DFT results

underdense amorphous InGaZnO₄ of density 5.24 g/cm³, O atom (bonded to 2 In and 1 Ga; 2.40 Å from the defect) at interstitial H (charge -1; as H on metal; nearest metals Ga at 1.6 Å, Ga at 2.5 Å, In at 2.7 Å, Ga at 3.2 Å and Ga at 3.8 Å) / r2SCAN meta-GGA (remark: such values missed their lab check; a learned potential made the glass; usually not the lowest form at this charge) / ¹⁷O C_Q: 4.54 MHz / asymmetry parameter of the nuclear quadrupole interaction: 0.55